DFT results

r2SCAN run on GdFeO3-type bismuth manganite, (001) slab, thickness t = 5.4 Å finished: largest local spin magnetic moment μ_spin = 3.343 μ_B